Calculated properties

Crystal & Symmetry & Case & Functional & Remark & Result \\
\hline
CH2CH adsorbed on the Mo/N-terminated (001) surface of β-Mo2N & - & - & rev-vdW-DF2 & - & minimum adsorbate–surface C–Mo distance 2.11 Å; minimum adsorbate–surface H–Mo distance 2.15 Å; largest C-H bond length inside the adsorbate 1.14 Å; C–C bond length in the adsorbate 1.46 Å \\
the aqueous cleavage of the Si-N bond of Si(OH)3-N(SiH3)2 (a cluster model of silicon nitride) by water (helped by HF) & - & 3 further explicit waters, etchant at 1 mol/L, associative path & r2SCAN-D4/SMD//B3LYP-D4 & this method missed its lab check; the change with temperature is unreliable; ωB97M-V's Si-N barriers are far below those from measured etch rates & log10 of the Eyring rate constant per bond (s⁻¹) at 80 °C and 1 M etchant -0.3 \\
aluminum antimonide (AlSb) & F-43m & 1/2[1-10](111) slip, in the shuffle set, under 3% tensile strain along the plane's normal, counting the work against that constant stress & r2SCAN meta-GGA & not checked against measurements & unstable stacking fault energy γ_usf with in-plane relaxation also allowed 956 mJ/m²; fractional slip displacement at the energy maximum, with lateral as well as normal relaxation 0.5 \\
a-Al2SiO5 & - & reaction Si-O + NH3 → Si-NH2 + H-O of one molecule with one Si-O bond, at one 1.57 Å bond picked for a low transition state, with the attacked Si bonded to 4 O, and the leaving O to 1 Si and 1 Al at an angle of 147° to the bond & transition-state theory on r2SCAN+rVV10 & not checked against measurements; a learned potential made the glass; other bonds change too; may be several orders of magnitude too high; the search is unsure in glasses with a metal; includes the molecule's move from another atom, where it may react more easily; the attacked bond doesn't fully break; no tunnelling or back reaction & decadic logarithm of the rate coefficient in s⁻¹ for a molecule in the site neighbouring the bond at 25 °C -10.9 \\
SbCl2 + O⁻ channel of DEA to gaseous SbOCl2 & - & - & r2SCAN-D4//ωB97X-D3(BJ) & not checked against measurements & thermochemical threshold at 0 K 1.65 eV \\
H-covered Ge(111) & - & reaction Ge2H6(g) + H* → GeH3* + GeH4(g) (exchange with a surface group; the molecule's Ge atom gives one of its own H atoms to the leaving group, and takes the surface's) at a surface Ge atom, 1.25 nm² cell & rev-vdW-DF2//r2SCAN+rVV10 & not checked against measurements & adsorption energy before reaction (negative if bound) -0.21 eV; overall reaction energy, from separated reactants to separated products -0.30 eV; reaction energy excluding product desorption (separated reactants to adsorbed products) -0.43 eV; desorption energy of the gas-phase product 0.12 eV \\
amorphous HfO2 with 6.7 OH per nm² & - & reaction O-H* + MoOF4 → O-MoF4(OH)*, 1.19 nm² cell & rev-vdW-DF2//r2SCAN+rVV10 & not checked against measurements; one patch of a glass that a learned potential made; other bonds change too & energy of the adsorbed products relative to the separated reactants -0.92 eV \\
InGaZnO4 (amorphous, 6.9 surface OH per nm²) & - & F atom (bonded to Si; F-Si 1.66 Å) of intact adsorbed SiF4, coverage 0.86 per nm² & r2SCAN+rVV10 & one small patch, and a learned potential made the glass; the surface is metastable, as it has a lower form; a bond of the surface opens & vertical position with respect to the top non-H surface atom prior to adsorption 0.0 Å \\
the transition state of the gas-phase ligand exchange Ga(CH3)3 + SiH2Cl2 → Ga(CH3)2Cl + SiH2ClCH3 & - & singlet path & ωB97X-D3(BJ) & - & Ga-C distance (breaking bond) 2.24 Å; bond order (Mayer) of the Ga–C bond undergoing cleavage 0.39; Si-Cl distance (breaking bond) 2.31 Å; bond order (Mayer) of the Si–Cl bond undergoing cleavage 0.68; Ga···Cl separation in the nascent bond 2.33 Å; Mayer bond order between the bond-forming Ga and Cl atoms 0.54 \\
reaction ZrCl2(NH2)2(g) → ZrCl2(NH2)(g) + NH2(g) & - & - & CCSD(T)//ωB97X-D3(BJ) & not checked against measurements & ΔE_diss(0 K) 4.25 eV \\
one He atom on free-standing monolayer 1H-MoS2 with two neighbouring S vacancies in the upper face & - & - & HSE06-D3(BJ) on r2SCAN+rVV10 geometries & r2SCAN+rVV10 missed its lab check on the few such cases measured & adsorption energy (in its physisorption well on the upper side, negative if bound) -0.033 eV \\
pair of neutral Be and Al atoms in vacuum & - & lowest electronic state found, relative to the separate atoms & scalar-relativistic r2SCAN & not checked against measurements & interatomic potential at 0.05 Å 10731.6 eV; interatomic potential at 0.07 Å 6873.9 eV; interatomic potential at 0.1 Å 4113.2 eV; interatomic potential at 0.125 Å 2895.8 eV; interatomic potential at 0.15 Å 2134.0 eV; interatomic potential at 0.2 Å 1283.4 eV \\
amorphous In-Zn mixed oxide with a molar In-to-Zn ratio of 2:1 & - & O atom (bonded to 2 In and 1 Zn at 1.95 to 2.11 Å), defect-free, quenched sample 2 & HSE06 on r2SCAN geometries & such values missed their lab check; a learned potential made the glass & ¹⁷O C_Q 4.60 MHz \\
Li3Pb & Fm-3m & r2SCAN structure & LAK + Boltzmann transport with a constant mean free path & the same calculation in r2SCAN missed its lab check & apparent carrier concentration from the magnitude of the mean Hall coefficient at 295 K 2.56 ×10²² cm⁻³; Hall mobility per nanometre of carrier mean free path (T = 295 K) 1.91 cm2/V·s \\
h-Al2Ti & - & averaged over orientations, single crystal with fully diffuse surfaces, with the a axis shorter than b & r2SCAN + a Boltzmann size-effect model & not checked against measurements; its bulk resistivity comes from a calculation that missed its lab check & ρ_film (5 nm, 295 K) 35.4 uOhm cm; ρ_film (10 nm, 295 K) 26.4 uOhm cm; ρ_film (20 nm, 295 K) 21.5 uOhm cm; ρ_film (50 nm, 295 K) 18.6 uOhm cm \\
amorphous phase of In-Ga-Zn-O with 4:2:3 cation stoichiometry & - & O atom (bonded to 1 In and 2 Zn; 3.35 Å from the defect) at an O vacancy holding one H (charge +1; as H on metal; the missing O was bonded to 3 In; nearest metals In at 2.1 Å, In at 2.2 Å, In at 2.4 Å, In at 3.1 Å and In at 3.2 Å) & r2SCAN meta-GGA & such values missed their lab check; a learned potential made the glass & ¹⁷O C_Q 5.78 MHz; electric field gradient asymmetry parameter 0.62 \\